First-principles data

## RbInNpCl6 (rubidium indium neptunium chloride) [P42nm]
HSE06 results
calculated VBM–CBM gap: 2.4 eV

## CrAg2Au8 intermetallic [P-1]
HSE06 results
calculated VBM–CBM gap: 0.0 eV

## Ca2N2F [C2/c]
HSE06 results
calculated VBM–CBM gap: 0.0 eV

## KNa2IrCl6 (potassium sodium iridium chloride) [R3]
HSE06 results
calculated VBM–CBM gap: 3.8 eV